Calculated properties

PBEsol+DMFT gives NbS [P-6m2] (+0.75% equibiaxial strain in (0001)) a largest lasting moment of a d shell in the paramagnet of 0.127 μB, a largest instantaneous moment of a d shell of 1.720 μB and a mass enhancement of the quasiparticles of 1.120.

PBEsol predicts that Fe2Co3Ga [P-3m1] (+3% biaxial strain in the (0001) plane) has a strain normal to the (0001) plane of -1.436 %.

PBEsol gives YBi [Pm-3m] (remark: doubtful) a mean Fermi velocity of 3.429 10⁵ m/s.

GFN1-xTB (tight binding) gives BiTe [Fm-3m] (+1.5% biaxial strain in the (001) plane) an energy relative to the unstrained cell of 9.298 meV/atom and a mean in-plane stress, positive in tension of 3.069 GPa.